First-principles data

WOBr3* dissociation to WBr3* + O* at the (110) surface of tungsten was studied in harmonic transition-state theory on rev-vdW-DF2 (remark: this method missed its lab check on barriers; a bond is so stretched that an adsorbate may be little more than its pieces; the barrier may be far too high, as the path may not begin at the reactant's lowest pose; no saddle, as the path falls straight to the products; a reactant or product has no intact minimum; further bonds break past the saddle), where its log10(k<sub>1</sub>/s⁻¹), forward step, T = 200 °C equals 8.0, its log10(k<sub>1</sub>/s⁻¹), forward step, T = 300 °C equals 8.8 and its log10(k<sub>1</sub>/s⁻¹), forward step, T = 400 °C equals 9.3.

Within RPBE//r2SCAN+rVV10, the etch step (*O)(*Si)(*SiCl)SiCl + HCl(g) → (*O)(*SiCl)SiCl2 + *SiH (HCl breaking the Si-Si back bond; O inserted in one of its back bonds) on Cl-terminated Si(100)-(2×1) (one Cl per dimer atom) (simulation cell of 1.18 nm²) (remark: r2SCAN+rVV10 missed its lab check on barriers; a lower path may exist) is found to have an activation energy E<sub>a</sub> with respect to the adsorbed reactant state of 2.33 eV, an E(TS) − E(separated reactants) of 2.39 eV, an E<sub>a</sub> (reverse) of 2.16 eV and an overall activation barrier ΔE‡ (largest uphill difference between any state and a subsequent one) of 2.39 eV.

the elementary step *Al(CH<sub>3</sub>CH(CH<sub>2</sub>)CH<sub>3</sub>)2Br → *Al(CH<sub>3</sub>CH(CH<sub>2</sub>)CH<sub>3</sub>)Br + *CH<sub>3</sub>CH(CH<sub>2</sub>)CH<sub>3</sub> over the Al-terminated Al<sub>3</sub>Ti (110) facet was studied in rev-vdW-DF2 (remark: this method missed its lab check; no saddle, as the path falls straight to the products; the top lies below the separated reactants or products), where its barrier along the proposed path, relative to the adsorbed reactant equals -0.08 eV and its peak energy of the proposed reaction pathway with respect to the gaseous reactant equals -1.50 eV.

Reacted HI (split into I (on Hf) and H (on O)) on hydroxylated monoclinic HfO2(-111), with 2.3 terminal OH and 2.3 bridging OH per nm² (coverage 0.76 per nm²) was studied in r2SCAN on r2SCAN+rVV10 geometries (remark: other products may be lower), where its vacuum level with the adsorbate relative to that of the adsorbate-free surface equals 0.43 eV.

Within r2SCAN + T-matrix and Boltzmann transport, the Ni interstitial in cubic aluminium arsenide (electrically neutral, 1x10^20 defects/cc) (remark: this method missed its lab check) is found to have a κ<sub>L</sub> (300 K, massless defect, IFC perturbation only) of 50.7 W/m-K.

Within r2SCAN on HSE06 geometries, B on the Si site in β-trisilicon tetranitride (P6<sub>3</sub>/m, hexagonal) (q = 0, S = 1/2, approximate Cs symmetry) is found to have a spin population summed over all B atoms of -0.01 electrons, a spin population summed over all N atoms of 1.02 electrons and a spin population summed over all Si atoms of -0.01 electrons.

Within scalar-relativistic r2SCAN, an isolated pair of neutral Al and K atoms (lowest electronic state found, spin-unrestricted) (remark: spin-contaminated, so the true ground state's may differ) is found to have a N<sub>α</sub> − N<sub>β</sub> at R = 0.5 Å of 0.00, a N<sub>α</sub> − N<sub>β</sub> at R = 0.6 Å of 0.00, a N<sub>α</sub> − N<sub>β</sub> at R = 0.7 Å of 0.00 and a N<sub>α</sub> − N<sub>β</sub> at R = 0.8 Å of 0.00.

Ir (iridium) (Fm-3m, cubic) was studied in r2SCAN (remark: not checked against measurements), where its bulk Sharvin conductance per unit area in the [1-10] direction at 300 K equals 2.01 ×10¹⁵ S/m².

LuOs<sub>2</sub> (P6<sub>3</sub>/mmc, hexagonal) was studied in r2SCAN (remark: not checked against measurements), where its G/A (ballistic) across (0001) equals 0.926 ×10¹⁵ S/m², its G/A (ballistic) across (10-10) equals 0.513 ×10¹⁵ S/m², its G/A (ballistic) across (11-20) equals 0.525 ×10¹⁵ S/m², its G/A (ballistic) across (10-11) equals 0.682 ×10¹⁵ S/m² and its average Sharvin conductance per unit area over all plane orientations equals 0.709 ×10¹⁵ S/m².

TiN (titanium(III) nitride) (Fm-3m, cubic) (under (110)[1-10] shear, all other stress components relaxed) was studied in r2SCAN, where its Cauchy shear stress τ under 1.4% shear deformation equals 3.48 GPa, its Cauchy shear stress τ under 3.5% shear deformation equals 8.44 GPa, its Cauchy shear stress τ under 7% shear deformation equals 16.1 GPa and its Cauchy shear stress τ under 10.5% shear deformation equals 23.0 GPa.

Within PBEsol + Boltzmann transport with a constant mean free path, ZrRuP (zirconium ruthenium phosphide) (Pnma, orthorhombic) (r²SCAN geometry, b < a < c setting) (remark: not checked against measurements) is found to have an orbital magnetoresistance with the field perpendicular to the current (three-axis average, field × mean free path = 100 T nm) of 0.90 %, an orbital magnetoresistance with the field perpendicular to the current (three-axis average, field × mean free path = 1000 T nm) of 32 %, a three-axis-averaged longitudinal orbital magnetoresistance at Bλ = 100 T·nm of 0.57 % and a three-axis-averaged longitudinal orbital magnetoresistance at Bλ = 1000 T·nm of 19 %.

An O atom (bonded to 3 In and 1 Ga; 3.40 Å from the defect) at an O vacancy holding one H (charge +1; as H on metal; the missing O was bonded to 2 In and 2 Zn; nearest metals Zn at 2.0 Å, In at 2.1 Å, In at 2.4 Å, Zn at 2.6 Å and Zn at 3.1 Å) in amorphous multicomponent oxide with In, Ga and Zn cations in a mole ratio of 3:1:1 was studied in HSE06 on r2SCAN geometries (remark: such values missed their lab check; a learned potential made the glass), where its C_Q (e²qQ/h) of ¹⁷O equals -1.75 MHz.

Antisite Ti on the Si sublattice in TiSi (titanium monosilicide) (Pnma, orthorhombic) was studied in PBEsol (remark: it's magnetic in only some functionals), where its local magnetic moment of the Ti defect atom, positive when parallel to the cell's total moment equals 0.00 μ_B.

the gas-phase reaction Ag(hfac)(NH3) → Ag(hfac) + NH3 (hfac: hexafluoroacetylacetonato) was studied in a collision-limit estimate on PBE0-D3(BJ) (remark: not checked against measurements), where its upper limit of log10 k∞ (k∞ in s⁻¹) at 200 °C equals 5.0, its upper limit of log10 k∞ (k∞ in s⁻¹) at 300 °C equals 7.1 and its upper limit of log10 k∞ (k∞ in s⁻¹) at 400 °C equals 8.5.

Within r2SCAN+SOC, SrPdSn<sub>3</sub> (I4mm, tetragonal) (after r2SCAN structural relaxation) is found to have a ρ₀λ product along a (constant mean free path approximation) of 18.5 ×10⁻¹⁶ Ω m², a ρλ along the c axis at constant λ of 25.0 ×10⁻¹⁶ Ω m² and a ρλ (constant λ, from direction-averaged σ) of 20.3 ×10⁻¹⁶ Ω m².

Within CCSD(T)//ωB97X-D3(BJ), electron-impact cracking of Nb(OH)<sub>2</sub> gas to Nb(OH)⁺ + OH + 2e⁻ (remark: not checked against measurements) is found to have a thermochemical reaction threshold ΔE(0 K) of 12.16 eV.